DFT results

HSE06-D3(BJ)//r²SCAN+rVV10 gives the reaction Hf(py)2* + 4 F* → Hf vacancy + HfF4(py)2(g) (py = pyridine) at a top Hf atom (originally bonded to 6 F) on amorphous-phase HfOF2 (1.39 nm² surface cell) (remark: not checked against measurements; a state may be metastable; one site of one small amorphous model) an etch product desorption energy of 3.45 eV.

r2SCAN predicts that interstitial Al at the Σ5 (210)[001] symmetric tilt grain boundary in rock-salt TiN (solute at its minimum-energy site, area per solute 0.80 nm²) has a nearest N neighbor distance of the Al solute of 1.86 Å, a Bader charge of the Al solute of 0.89 e and a Voronoi atomic volume of segregated Al of 14.5 Å³.

r²SCAN ΔSCF on r²SCAN+rVV10 geometries gives a C atom (in C5O5W; bonded to O and W; C-O 1.15 Å, C-W 1.97 Å) of the adsorbed product of the step W(CO)6 → W(CO)5* + CO on hydroxylated (-111) surface of monoclinic HfO2 with 2.3 terminal and 2.3 bridging OH groups per nm² (coverage 0.76 × 10¹⁴ cm⁻²) (remark: its lab check passed, but had no case like this; the product may have lower forms) a C 1s BE (vs. E_vac of the adsorbate-free surface, one-point calibration to experiment) of 291.44 eV.

PBEsol on rescaled r²SCAN geometries gives P bound to the Mo vacancy in Mo3Si (trimolybdenum silicide) [Pm-3n] (P coordinated by 6 Mo and 3 Si, vacancy formation energy included, P from PH3 releasing H2, removed Mo referenced to elemental Mo) (remark: not checked against measurements) an energy of solution ΔE_sol (ZPE not included) of 1.03 eV and an E_sol incl. r2SCAN ZPE of 0.85 eV.